Simulation summary

- trigonal sodium calcium vanadium fluoride NaCaVF<sub>6</sub> (P-31c): PBE+U largest local magnetic moment (spin contribution) 1.890 Bohr magnetons
- cubic Mn (Im-3m): PBE total magnetic moment per atom 0.63 μ_B/atom